| Crystal | Space group | Case | Theory | Remark | Result |
|---|---|---|---|---|---|
| NaCr8O13 | R-3, rhombohedral | - | PBE+U | - | maximum local spin moment 2.910 Bohr magnetons |
| Cd2LiGe | F-43m, cubic | 3 GPa | PET-MAD-S 1.6 (machine-learned potential) | - | average volume per atom 18.5 Å³/atom |
| HfSe2 (hafnium diselenide) | - | atomically thin sheet, uniaxial strain of +2.4% in the sheet plane, transverse to the shortest primitive vector | DFT (PBE) | - | strain energy Es 5.047 meV per atom; uniaxial stress (tension positive) 1.620 N/m |
| ScIn2GaN4 | P3m1, trigonal | 5 GPa | DFT (PBE) | doubtful | static dielectric constant κ 12.8 |
| Ag2InTaO5 | P4mm, tetragonal | 10 GPa | r2SCAN meta-GGA | - | a 3.933 angstrom; c-axis length 7.720 angstrom; volumetric mass density 8.225 g/cm3; avg. NN distance rNN 2.065 angstrom; shortest Ag–neighbor distance in the first coordination shell 2.436 angstrom; d_max from Ag to its first coordination shell 2.611 angstrom |
| MgAl2S2Se2 | I4_1md, tetragonal | under biaxial strain of +2.4% in the (001) plane | DFT-LDA | - | computed lowest direct band-gap energy E_dir 1.428 eV |
| ThCN | C2/m | - | HSEsol | - | computed band gap 2.31 eV |
| HfRuSi | F-43m | on the lattice of VRuSi | WC | - | DOS near EF (about ±0.2 eV) 1.186 states/eV per atom; ⟨vF⟩ 3.281 10⁵ m/s |